DFT results

Calculations on AlB2-type zirconium diboride with PBEsol yield a net spin moment of 0.0 μ_B/atom.

With r²SCAN, we obtain for Sr3(AsO4)2 (space group R-3m) a net spin moment of 0.0 μ_B/atom.

Calculations on Ca3As2P (space group P-62m) with r2SCAN+rVV10 yield a net spin moment of 0.0 μ_B/atom.

With r²SCAN, we obtain for Li4NiNCl2 (space group Immm, no. 71) a net spin moment of 0.0 μ_B/atom.

With r2SCAN+D4, we obtain for ThZrSb2Te2 (space group Imm2, no. 44) a net spin moment of 0.0 μ_B/atom.

With PBEsol, we obtain for DyRhBi (space group F-43m, no. 216) (remark: 4f moments left out) a net spin moment of 0.0 μ_B/atom.

With r²SCAN, we obtain for BaGaSi (space group P-6m2, no. 187) a net spin moment of 0.0 μ_B/atom.

Calculations on Hg8Nb8O25Se3 (space group P-4) with r²SCAN yield a net spin moment of 0.0 μ_B/atom.

With HSE06, we obtain for InGaO3 II a net spin moment of 0.0 μ_B/atom.

With PBEsol, we obtain for Ba2ZnBi2 (space group Ibam, no. 72) a net spin moment of 0.0 μ_B/atom.

With r2SCAN+rVV10, we obtain for K5Bi4 (space group C2/m, no. 12) a net spin moment of 0.0 μ_B/atom.

Calculations on InGeP (space group P3m1, no. 156) with r²SCAN yield a net spin moment of 0.0 μ_B/atom.

With r2SCAN+rVV10, we obtain for molybdenum disulphide (space group C2/m, no. 12) a net spin moment of 0.0 μ_B/atom.

With r2SCAN+rVV10, we obtain for LiCl3 (space group C2/m, no. 12) a net spin moment of 0.0 μ_B/atom.

Calculations on lithium potassium tungstate (space group Cc, no. 9) with r²SCAN yield a net spin moment of 0.0 μ_B/atom.

Calculations on Sn4OSe3 (space group Pmn21) with r2SCAN+rVV10 yield a net spin moment of 0.0 μ_B/atom.

With r2SCAN+rVV10, we obtain for RbTlPt3Se4 (space group Cm, no. 8) a net spin moment of 0.0 μ_B/atom.

With r²SCAN, we obtain for Li3In (space group Fm-3m, no. 225) a net spin moment of 0.0 μ_B/atom.

Calculations on Li2NiIn (space group F-43m, no. 216) with PBE yield a net spin moment of 0.0 μ_B/atom.

With r²SCAN, we obtain for Nb2Tc3Fe (space group P4/mmm, no. 123) a net spin moment of 0.6 μ_B/atom.

With r2SCAN+rVV10, we obtain for CsTlTe (space group P3m1, no. 156) a net spin moment of 0.0 μ_B/atom.

With HSE06, we obtain for alpha-gallium(III) oxide (space group R-3c, no. 167) a net spin moment of 0.0 μ_B/atom.

With r²SCAN, we obtain for SnSb2Te3 (space group P-3m1, no. 164) a net spin moment of 0.0 μ_B/atom.

With r²SCAN, we obtain for ScPd3Be (space group Pm-3m) a net spin moment of 0.0 μ_B/atom.